DFT results

tantalum vanadium phosphide (TaVP₄) [C2/m] / r²SCAN, with independent particles / 365 nm k value of the film 2.44 / n (film, λ = 365 nm) 4.11
Y₃Ta₃NiOsIr₄Sb₆ [Pmm2] / r²SCAN with the gap of HSE06, with independent particles / 365 nm k value of the film 2.53 / n (film, λ = 365 nm) 3.85
dysprosium selenide (Dy₂Se₅) [Cmcm] / r²SCAN, with independent particles / 365 nm k value of the film 0.88 / n (film, λ = 365 nm) 2.52
molybdenum nitride (Mo₃N₂) [P6₃/mmc] / r²SCAN, with independent particles / 365 nm k value of the film 2.70 / n (film, λ = 365 nm) 3.90
Ta₃NbMo₂C₂N₄ [P3m1] / r²SCAN, with independent particles / 365 nm k value of the film 2.24 / n (film, λ = 365 nm) 4.04
Lu4Ir7As6 [Im-3m] / r²SCAN, with independent particles / 365 nm k value of the film 2.27 / n (film, λ = 365 nm) 2.98
manganese cobalt silicide (MnCoSi₄) [Cmce] / r²SCAN with the gap of HSE06, with independent particles / 365 nm k value of the film 2.24 / n (film, λ = 365 nm) 3.88
Li₂In₂AlGe₂As [Cmc2₁] / r²SCAN with the gap of HSE06, with independent particles / 365 nm k value of the film 3.00 / n (film, λ = 365 nm) 3.75
vanadium dioxide(M) / r²SCAN+U with the gap of HSE06, with independent particles / 365 nm k value of the film 0.46 / n (film, λ = 365 nm) 3.04
intermetallic HfTaPt₄ [Amm2] / r²SCAN, with independent particles / 365 nm k value of the film 2.88 / n (film, λ = 365 nm) 4.30
Sc₃Pt₂AuSiSb₂ [Imm2] / r²SCAN with the gap of HSE06, with independent particles / 365 nm k value of the film 2.83 / n (film, λ = 365 nm) 3.25
SrOs₂RhIrB₄ [P2] / r²SCAN, with independent particles / 365 nm k value of the film 2.43 / n (film, λ = 365 nm) 3.20
intermetallic TiIrBi [F-43m] / r²SCAN with the gap of HSE06, with independent particles / 365 nm k value of the film 2.44 / n (film, λ = 365 nm) 2.96
intermetallic Hf₂TaPt₆ [P4/mmm] / r²SCAN, with independent particles / 365 nm k value of the film 3.20 / n (film, λ = 365 nm) 3.05
Sb₄TeSe₅ [P2₁] / r²SCAN+rVV10 with the gap of HSE06, with independent particles / 365 nm k value of the film 2.47 / n (film, λ = 365 nm) 3.82
manganese ruthenium oxide (Mn₇RuO₁₆) [Cmmm] / r²SCAN+U, with independent particles / 365 nm k value of the film 1.80 / n (film, λ = 365 nm) 3.01
W₂GeSi₃ [P4mm] / r²SCAN, with independent particles / 365 nm k value of the film 2.54 / n (film, λ = 365 nm) 4.56
strontium cadmium zinc antimonide (SrCdZnSb₂) [P3m1] / r²SCAN with the gap of HSE06, with independent particles / 365 nm k value of the film 2.87 / n (film, λ = 365 nm) 3.89
Mg3SnN [Pm-3m] / r²SCAN, with independent particles / 365 nm k value of the film 1.88 / n (film, λ = 365 nm) 2.67
copper gold oxide (CuAu₂O₄) [P2₁/c] / r²SCAN+U with the gap of HSE06, with independent particles / 365 nm k value of the film 0.43 / n (film, λ = 365 nm) 3.19
LiInSi [F-43m] / r²SCAN with the gap of HSE06, with independent particles / 365 nm k value of the film 2.97 / n (film, λ = 365 nm) 4.48
SbSiSe₃ [R-3] / r²SCAN with the gap of HSE06, with independent particles / 365 nm k value of the film 2.26 / n (film, λ = 365 nm) 4.09
calcium bismuth sulfide (CaBi₆S₄) [R-3m] / r²SCAN, with independent particles / 365 nm k value of the film 2.58 / n (film, λ = 365 nm) 3.78
AgRh₃As₂Se₆ [P1] / r²SCAN+rVV10, with independent particles / 365 nm k value of the film 2.51 / n (film, λ = 365 nm) 3.15
lithium silver antimonide (Li₂AgSb) [F-43m] / r²SCAN with the gap of HSE06, with independent particles / 365 nm k value of the film 2.28 / n (film, λ = 365 nm) 4.19
silver tin phosphide (AgSn₂P₃) [Cmc2₁] / r²SCAN with the gap of HSE06, with independent particles / 365 nm k value of the film 1.86 / n (film, λ = 365 nm) 3.48
molybdenum rhenium nitride (MoRe₂N) [P-6m2] / r²SCAN, with independent particles / 365 nm k value of the film 2.98 / n (film, λ = 365 nm) 4.25
hafnium iridium boride (HfIr₃B) [Pm-3m] / r²SCAN, with independent particles / 365 nm k value of the film 3.04 / n (film, λ = 365 nm) 4.45
PbSc₂Te₃Se [Pnma] / r²SCAN with the gap of HSE06, with independent particles / 365 nm k value of the film 2.34 / n (film, λ = 365 nm) 3.42
DySb₃Se₆ [P2₁/m] / r²SCAN with the gap of HSE06, with independent particles / 365 nm k value of the film 2.76 / n (film, λ = 365 nm) 3.56
Ta₂W₃Ge₂Si₈ [P4/nmm] / r²SCAN+rVV10, with independent particles / 365 nm k value of the film 2.57 / n (film, λ = 365 nm) 4.00
MgCd3Sb2As6 [P1] / r²SCAN+rVV10 with the gap of HSE06, with independent particles / 365 nm k value of the film 2.96 / n (film, λ = 365 nm) 3.72